Computed values

| compound | system | theory | remark | initial-state chemical shift of the Zn 1s binding energy from its mean in the defect-free film [eV] | initial-state Zn 1s core-level shift (CLS) from the same atom's binding energy in the pristine structure [eV] |
|---|---|---|---|---|---|
| amorphous InGaZnO4 of low density (4.75 g/cm³) | Zn atom (bonded to 4 O; 2.77 Å from the defect) at interstitial H (charge -1; as H on metal; nearest metals In at 1.8 Å, Ga at 2.7 Å, Zn at 2.8 Å, Ga at 3.1 Å and In at 3.3 Å) | DFT (r2SCAN) | not checked against measurements; a learned potential made the glass; usually not the lowest form at this charge; without the cell's charged background, about 0.2 eV higher per unit of positive charge; with the core hole its sign may differ | 0.39 | -0.03 |